The reaction HfCp(NMe2)3 → C11H22HfN3* + H* (by C-H scission; HfCp(NMe2)3 = (cyclopentadienyl)tris(dimethylamido)hafnium) at a full inhibitor layer of C6H6 (bound by C6H6 → C6H6*; 2.5 per nm²) on bare Ru(0001) (1.57 nm² cell) was studied in r2SCAN+rVV10 (remark: the inhibitors move aside, over an unknown barrier), where its reacting C-H distance at the transition state equals 1.63 Å, its reacting H-Ru distance at the transition state equals 1.74 Å and its reacting C-Ru distance at the transition state equals 2.57 Å. Within r2SCAN+rVV10, the reaction Hf(NMe2)4 → C8H23HfN4* + H* (by C-H scission; Hf(NMe2)4 = tetrakis(dimethylamido)hafnium) at a full inhibitor layer of trichloro(propyl)silane (bound by Si(nPr)Cl3 → SiC3H7* + 3 Cl*; 1.3 per nm²), less one molecule per cell, on bare tungsten(110) (simulation cell cross-section 1.48 nm²) (remark: the inhibitors move aside, over an unknown barrier) is found to have a reacting C-H distance at the transition state of 1.48 Å, a reacting H-W distance at the transition state of 1.81 Å and a reacting C-W distance at the transition state of 2.44 Å. Within r2SCAN+rVV10, the reaction Ru(EtCp)2 → C14H17Ru* + H* (by C-H scission; Ru(EtCp)2 = bis(ethylcyclopentadienyl)ruthenium) at a full inhibitor layer of iodoethane (bound by EtI → C2H5* + I*; 2.7 per nm²) on bare Cu(111) (1.48 nm² cell) is found to have a reacting C-H distance at the transition state of 1.81 Å, a reacting H-Cu distance at the transition state of 1.98 Å and a reacting C-Cu distance at the transition state of 2.05 Å.